We ran HSE06+D3(BJ) on a substitutional Cl impurity at the S site (next to 2 Hf and 1 V) in Hf2ZrVS8 (P2/m, no. 10) (1 of 16 replaced) (remark: doubtful: it includes the strain energy of another functional's geometry) and found that its substitution energy E_sub is -1.26 eV.
We ran r2SCAN+rVV10 on Co2PtNiCu4 (P3m1, no. 156) and found that its density of states N(E) averaged over approximately EF ± 0.2 eV is 0.564 states/eV per atom, its DOS spin polarization near EF is -40.87 % and its maximum local spin moment is 1.957 Bohr magnetons.
When a substitutional Pd impurity at the Si site in 2H-silicon carbide (P63mc, no. 186) (1 of 24 replaced) is calculated with GW (G0W0 from HSE06), the calculated HOMO-LUMO gap is 1.436 eV.
When a neutral H interstitial in Cs2BaSn2Te4 (C2/m) (27-atom cell) is calculated with r2SCAN, the calculated largest Eg near the Fermi energy is 1.145 eV and the calculated HOMO-LUMO gap is 0.000 eV.
We ran r2SCAN on the (100) surface of LaAgGa2Al (I-4m2) (6.4 Å film) and found that its surface energy per unit area is 1.28 J/m2.
When Cd2Sn2PAs3 (C2) is calculated with SevenNet-0 (machine-learned potential), the compression modulus is 47 GPa.
We ran r2SCAN on a (010)-oriented Y6AsSe5 surface (C2/m, no. 12) (thickness t = 18.1 Å) and found that its E_vac − EF is 2.62 eV.
We ran HSE06 on LiGaSi2O6 (C2/c, no. 15) and found that its calculated Eg^dir is 6.626 eV.
When ZrAg4 (Immm, no. 71) is calculated with r2SCAN, the V/N is 18.2 Å³ per atom.
We ran LDA on a neutral H interstitial in ScCoH3 (Cmcm) (40-atom cell, from the pure elements) (remark: doubtful: it includes the strain energy of another functional's geometry) and found that its defect formation energy is -0.29 eV.
We ran optB88-vdW on Mg4Hf4Sb3As (Amm2, no. 38) (remark: doubtful: it includes the strain energy of another functional's geometry) and found that its ΔHf is -0.44 eV per atom.
We ran r2SCAN+SOC on a neutral Hf vacancy defect (10-fold site) in Hf3P (Cmcm, no. 63) (24-atom supercell, Hf-rich conditions) (remark: doubtful: it includes the strain energy of another functional's geometry) and found that its defect formation energy is 3.03 eV.
We ran HSE12s on a (100)-oriented Ag4ZnIn2 surface (C2/m, no. 12) (thickness t = 11.9 Å) (remark: doubtful) and found that its density of states N(E) averaged over approximately EF ± 0.2 eV is 0.373 states/eV per atom.
When a (001) film of Sr2TcO4 (thickness ~13 Å, Ca replacing the outermost Sr atoms) is calculated with r2SCAN, the density of states N(E) averaged over approximately EF ± 0.2 eV is 0.355 states/eV per atom.
We ran CAM-B3LYP on Sb substituting for Se (site 2 of 2) in ZrSe2 (P63mc) (1 in 16) and found that its calculated largest Eg near the Fermi energy is 0.709 eV and its calculated HOMO-LUMO gap is 0.000 eV. As measured, undoped ZrSe2 (phase not stated) has a band gap of 1.2 eV (single crystal, 298 K, indirect, E perpendicular to c, optical transmission).
When a neutral Mo vacancy defect (next to 2 Mo and 6 Nb) in Nb5W2Mo5 (C2/m, no. 12) (36-atom simulation cell) is calculated with optB88-vdW, the density of states N(E) averaged over approximately EF ± 0.4 eV is 0.708 states/eV per atom.
When Sn3S2Se4 (C2/m) is calculated with SevenNet-0+D3(BJ) (machine-learned potential), the V/N is 24.4 Å³ per atom.
When VOCl (vanadium(III) oxide chloride) (Pmmn, no. 59) is calculated with r2SCAN+D3(BJ), the maximum local spin moment is 1.876 Bohr magnetons. Measurements on it find an ordered moment of 1.48 μB (orthorhombic, for V, 4 K).
We ran PBEsol on Sr4Mg3 (I4/mmm) and found that its density of states N(E) averaged over approximately EF ± 0.2 eV is 0.868 states/eV per atom.
When La2SnO (P4/nmm, no. 129) is calculated with SOGGA, the density of states N(E) averaged over approximately EF ± 0.2 eV is 0.267 states/eV per atom.
We ran HISS on Na substituting for La in La2Cu2O5 (Pbam) (1 in 8) and found that its density of states N(E) averaged over approximately EF ± 0.4 eV is 0.131 states/eV per atom.
We ran r2SCAN+SOC on a (10-10)-oriented Pd2Ag7 surface (P-31m, no. 162) (thickness t = 8.5 Å) (remark: doubtful: it includes the strain energy of another functional's geometry) and found that its surface energy per unit area is 1.27 J/m2.
We ran HSE06 on the (001) surface of Sc3BiTe2 (Immm) (6.2 Å film) and found that its density of states N(E) averaged over approximately EF ± 0.2 eV is 0.369 states/eV per atom.
We ran PBEsol on PdIn4 (P4/nbm, no. 125) and found that its ΔHf is -0.22 eV per atom.